Computed values

* Si in Fd-3m, cubic, Ti interstitial at the Lomer dislocation, Burgers vector 1/2⟨110⟩, line along ⟨110⟩, glide plane (001), core structure: 5/7 ring, one defect per 15.4 Å of line: HSE06 on r²SCAN geometries (remark: the same calculation in r2SCAN missed its lab check; the clean core has a lower form, which was corrected for; the crystal between the cell's cores is strongly sheared) dislocation binding energy for a Fermi level 0.23 eV above the valence band maximum, positive if attractive 0.37 eV, dislocation binding energy for a Fermi level 0.93 eV above the valence band maximum, positive if attractive 0.56 eV